Calculated properties

* ordered Mg0.8Zn0.2Se (R3m, No. 160): PET-OMAD-S (machine-learned potential) incompressibility 49 GPa